wurtzite GaN (space group P6$_{3}$mc, hexagonal), Mn at the Ga position paired with a missing N atom (MnGa–VN), charge +1, spin 2, about Cs symmetry, nucleus: Ga with 4 N at 1.93 to 1.98 Å, 3.12 Å from the atom with the most spin, mean of 2 alike / DD-PBE0 on HSE06 geometries (remark: the isotropic part lacks core polarization) / Fermi contact term for ⁶⁹Ga 9.03 MHz / b(⁶⁹Ga) (axial hf term, A∥ = a + 2b) 0.63 MHz